Computed values

hexagonal La2O3 (space group P-3m1), N on O's site next to Y on La's site, charge 0, spin 1/2, on the O site with 6 La at a mean 2.73 Å, about Cs symmetry, nucleus: La with 6 O at 2.36 to 2.76 Å and 1 N at 2.77 Å, 2.77 Å from the atom with the most spin, mean of 2 alike by HSE06 (remark: the isotropic part lacks core polarization) → ¹³⁹La Fermi contact hyperfine coupling 11.2 MHz, anisotropic ¹³⁹La hyperfine coupling constant b (A∥ = a + 2b) 11.2 MHz
dissociation of adsorbed C<sub>2</sub>H<sub>6</sub> to adsorbed C<sub>2</sub>H<sub>5</sub> and H on Sc/Si-terminated ScSi(010) (unit cell with c < a < b) by harmonic transition-state theory on optB88-vdW//rev-vdW-DF2 (remark: the same calculation in rev-vdW-DF2 missed its lab check on barriers) → log10(k<sub>1</sub>/s⁻¹), forward step, T = 200 °C 1.3, log10(k<sub>1</sub>/s⁻¹), forward step, T = 300 °C 3.0, log10(k<sub>1</sub>/s⁻¹), forward step, T = 400 °C 4.3, log10 of the reverse rate constant in s⁻¹ at 300 °C, per site at unit coverages 2.0, log10 of the fraction of gas-phase collisions with the surface that lead to reaction at 300 °C -8.1
clean Ru(0001), band of the torsion of CH3 bonded to N (mixed with the skeletal bend at N bonded to two C, Hf and Ru; rock of CH3 bonded to N; the higher in wavenumber of 2 such; one mode per cell) at the reacting site after the step Hf(NMe2)4 → Hf(NMe2)3* + NMe2*, 1.0 nm² cell by r2SCAN+rVV10 (remark: not checked against measurements; the product may have lower forms) → IR intensity per cell with the field normal to the surface 0.8 km/mol
monoclinic HfO<sub>2</sub> (space group P2<sub>1</sub>/c), Si<sub>Hf</sub>–Cu<sub>i</sub> complex, charge 0, spin 1/2, about C1 symmetry, nucleus: Hf with 7 O at 2.04 to 2.24 Å, 5.13 Å from the atom with the most spin by PBEsol on HSE06 geometries (remark: hardly checked against measurements for such a metal; the isotropic part lacks core polarization) → isotropic hyperfine coupling constant of ¹⁷⁷Hf 6.96 MHz, ¹⁷⁷Hf anisotropic hyperfine parameter b (A∥ = a + 2b) 0.63 MHz